SnGe2Si3N8 (Pm), uniaxial [001] strain of +2%, laterally clamped by PBE+D3(BJ) -> strain energy Es 4.249 meV/atom, uniaxial stress (tension positive) 5.666 GPa
Hf2ZrTiO8 (C222), +1% biaxial strain parallel to (001) by r2SCAN -> strain energy Es 1.627 meV/atom, average of the two in-plane principal stresses (tension taken as positive) 1.936 GPa
MgCdF4 (Cmmm), +1% biaxial strain parallel to (001), zero out-of-plane strain by PBEsol -> strain energy Es 1.050 meV/atom, average of the two in-plane principal stresses (tension taken as positive) 1.930 GPa
tetragonal AGS, +2% biaxial strain parallel to (001) by PBE+D3 -> strain energy Es 2.892 meV/atom, average of the two in-plane principal stresses (tension taken as positive) 1.108 GPa